Calculated properties

- a-SiO2, surface OH number density = 4.1 per nm², etch step (*O)3Si(OH) + HF(g) + H2O(g) → (*O)2SiF(OH) + *OH + H2O(g) (HF breaking the Si-O back bond, with H2O as the proton's relay), initial first coordination shell of one Si: four O neighbors at 1.60, 1.63, 1.64, 1.64 Å, in-plane cell area 1.45 nm²: ωB97M-V//r²SCAN+rVV10 with a CCSD(T) cluster correction (remark: not checked against measurements; a better way to the gas may need less; one patch of a glass that a learned potential made; one site of one small amorphous model; the surface is metastable, as it has a lower form) energy to desorb the gaseous product 0.68 eV
- clean α-Al2O3(1-102) surface, etch step Cl2(g) → Cl (on 1 Al) + Cl (on 1 O) (Cl2 breaking its Cl-Cl bond), supercell cross-section 1.22 nm²: transition-state theory on RPBE//r²SCAN+rVV10 (remark: not checked against measurements; a lower path may exist) log₁₀ of the barrier-crossing rate (s⁻¹ per free site) from the gas phase at 250 °C and 1 Torr -3.7, log₁₀ of the barrier-crossing rate (s⁻¹ per free site) from the gas phase at 600 °C and 1 Torr -1.3, log10 of the forward rate constant (s⁻¹) at 25 °C, starting from the adsorbed reactant 0.0, log10 of the forward rate constant (s⁻¹) at 250 °C, starting from the adsorbed reactant 5.2
- (001) facet of monoclinic-phase HfO2, fluorinated to 7.6 bridging F per nm², C atom (bonded to 2 O) of intact adsorbed CO2, 0.95 nm⁻² coverage: r²SCAN+rVV10 (remark: one of several forms of this termination; the surface is metastable, as it has a lower form) min. C-O bond distance 1.15 angstrom, max. C-O bond distance 1.17 angstrom, height above the topmost non-hydrogen atom of the adsorbate-free surface 1.7 angstrom
- β-Si3N4(0001) with OH and NH coverages of 6.0 and 6.0 nm⁻², etch step (*N)2(*NH)Si(OH) + HF(g) → (*N)2(*NH)SiF + H2O(g) (HF replacing OH), supercell cross-section 1.50 nm²: HSE06-D3(BJ)//r²SCAN+rVV10 (remark: not checked against measurements; the surface is metastable, as it has a lower form) pre-reaction adsorption energy (negative = favorable) -0.52 eV, ΔE_rxn with reactants and products at infinite separation -0.26 eV
- amorphous In-Ga-Zn oxide (In:Ga:Zn = 1:1:2), Zn atom (bonded to 4 O; to 5 O without the defect; 2.90 Å from the defect) at interstitial H (charge -1; as H on metal; nearest metals Zn at 1.6 Å, Ga at 1.8 Å, Zn at 2.9 Å, Ga at 3.0 Å and Ga at 3.3 Å): HSE06 on r²SCAN geometries (remark: such values missed their lab check; a learned potential made the glass; usually not the lowest form at this charge; includes a lasting rearrangement of the glass) zinc-67 quadrupolar coupling C_Q -24.4 MHz
- HfSiO4 (hafnium orthosilicate) [#141], lanthanum–lanthanum complex (LaHf–LaHf), charge 0, spin 1, about C1 symmetry, nucleus: Hf with 8 O at 2.03 to 2.30 Å, 2.09 Å from the atom with the most spin: PBEsol on HSE06 geometries (remark: the defect's images may have set the spin's place; the isotropic part lacks core polarization) A_iso(¹⁷⁷Hf) -6.19 MHz, ¹⁷⁷Hf anisotropic hyperfine parameter b (A∥ = a + 2b) -0.21 MHz
- β-gallia [#12], vacancy–lithium complex (VO–LiGa), charge -1, spin 1/2, on the O site with 3 Ga at a mean 1.91 Å and the Ga site with 6 O at a mean 2.00 Å, about C1 symmetry, nucleus: O with 3 Ga at 1.83 to 1.95 Å, 3.26 Å from the atom with the most spin: PBEsol on HSE06 geometries (remark: this charge is never the stable one) ¹⁷O hyperfine coupling (Axx + Ayy + Azz)/3 -13.0 MHz, uniaxial hyperfine constant b of the oxygen-17 nucleus (A∥ = a + 2b) -2.33 MHz, quadrupolar coupling constant χ of oxygen-17 4.95 MHz, site spin magnetisation (Voronoi-cell integration) 0.026 electrons
- wurtzite GaN [P63mc], Fe on Ga's site next to Li on Ga's site, charge +1, spin 3, about Cs symmetry, nucleus: Ga with 4 N at 1.93 to 1.95 Å, 5.57 Å from the atom with the most spin, mean of 2 alike: HSE06 hybrid DFT (remark: may be spin-contaminated; the isotropic part lacks core polarization) smallest-magnitude principal value of the ⁶⁹Ga hyperfine tensor -17.0 MHz, ⁶⁹Ga A-tensor eigenvalue of intermediate magnitude -17.9 MHz, ⁶⁹Ga A-tensor eigenvalue of largest magnitude -18.0 MHz
- supported Co2 cluster on the bare (10-10) facet of ZnO in the wurtzite (B4) structure, lowest-energy isomer identified, without surface reaction: rev-vdW-DF2 (remark: the same calculation in r2SCAN+rVV10 missed its lab check; rests on an intact structure that is metastable against reacting with the surface) Eb/n relative to isolated adatoms (positive = attractive) 0.53 eV, binding energy of one atom to the rest of the adsorbed cluster, relative to an isolated adatom (positive if bound) 1.05 eV, per-atom energy with the bulk metal as zero 2.06 eV, binding energy per atom relative to free atoms (positive = bound) 3.11 eV
- interstitial H near the interface of SiO2 on Si(001) (model 2), 1.1 Å into the Si from interface 1, bonded to 2 Si at charge +1, bonded to 1 Si at charge -1: r2SCAN meta-GGA (remark: one site in one model; includes a wider rearrangement of the stack; its depth differs with its charge; the same calculation in HSE06 missed its lab check) (+1/-1) charge transition level above the Si VBM 0.54 eV
- O vacancy near the a-SiO2/monolayer-MoS2 interface, 8.0 Å into the amorphous SiO2 from interface 1, total charge 0, reaction: Si-Si + a free H atom → Si• + H-Si, or a bridge of H: LC-ωPBE (remark: one path at one site in one model; may include a change elsewhere in the stack; not checked against measurements) forward activation energy 0.06 eV, backward barrier 1.75 eV, ΔE = E_final − E_initial -1.69 eV
- SiH2Cl adsorbed on silicon-terminated RhSi(011) with the MnP structure (lattice axes b < a < c) and a precoverage of 20.2 Rh per nm², cell cross-section 1.58 nm^2: RPBE//rev-vdW-DF2 (remark: the same calculation in rev-vdW-DF2 missed its lab check on clean surfaces; a bond is so stretched that an adsorbate may be little more than its pieces; an adsorbed state may be short-lived) formation energy E_f with respect to gaseous SiH4, HCl and H2 -2.83 eV